Computed values

Crystal	Space group	Functional	Formation energy [eV per atom]
FrLaTe3Zn	#63	r2SCAN+rVV10	-1.33
Sr2Rh2P	C2/c	r2SCAN	-0.75
InOPuS2	#129	r2SCAN	-1.95
Ba2O6SbZn	#166	r2SCAN	-2.14
CuGa2La3	#62	r2SCAN	-0.49
Mg5Ni3	C2/c	r2SCAN	-0.03
C5Fe3La4	#12	r2SCAN	-0.17
RbLa(NH2)4	C2/c	r2SCAN	-0.58
AlCa2Ir2Sn3	#8	r2SCAN	-0.67
In2Ni9Tb	#127	r2SCAN	-0.22
Cu11Si4Y3	#194	r2SCAN	-0.33
CrMo5V6	#65	r2SCAN	-0.09
Ba8Ni3Si43	#155	r2SCAN	-0.25
Ba4Cu2HgO10Tl2	#139	r2SCAN+U	-1.76
BaPdSe3Y	#62	r2SCAN+rVV10	-1.78
CoPd9Pt2	#123	r2SCAN	-0.02
C10H10O2	#2	r2SCAN+rVV10	-0.20
CoCuLaY	#38	r2SCAN	-0.06
F6PdTlZn	#74	r2SCAN	-1.96
Ba2PdSr	#71	r2SCAN+rVV10	-0.34
GeHfS4	#36	r2SCAN+rVV10	-1.02
CrCs2I6Li	#164	r2SCAN+U+rVV10	-1.25
NbO4W	#65	r2SCAN+U	-2.43
Br2I2Np	#10	r2SCAN+rVV10	-1.33